Calculated properties

VNbO4 (No. 44), (100) face, 6.0 Å thick
functional: optB88-vdW
N(E) within ~0.2 eV of EF: 0.288 states/eV per atom
DOS spin polarization near EF: 98.68 %
maximum atom-resolved spin moment: 1.625 μB

TiN (titanium nitride) (No. 187)
functional: PBEsol
N(E) within ~0.2 eV of EF: 0.685 states/eV per atom
mean Fermi speed: 2.759 10⁵ m/s
DOS spin polarization near EF: 28.11 %
maximum atom-resolved spin moment: 0.251 μB

SnSb (tin antimonide), (100)-oriented film, thickness ~9 Å, Pb replacing the outermost Sn atoms
functional: PBE
N(E) within ~0.2 eV of EF: 0.396 states/eV per atom

InPb (R-3m), (11-20) surface, 3.5 Å film
functional: PBE
N(E) within ~0.2 eV of EF: 0.684 states/eV per atom